bare Pt(111) slab, one impact of a neutral 14.3 eV Xe atom, incidence angle 45° from the surface normal, impact parameters 1.37 and 0.74 Å to two top-layer Pt atoms, slab at 0 K / r²SCAN molecular dynamics (remark: not checked against measurements; one trajectory, not a mean) / N$_{broken}$ (slab bonds, final): 0.00
a single Ru adatom on Mo(110) with W in a quarter of its top layer / r²SCAN+rVV10 (remark: this method missed its lab check on metal adatoms; the added element's arrangement is assumed) / ΔE$_{ads}$ from the free atom (negative = exothermic): -6.391 eV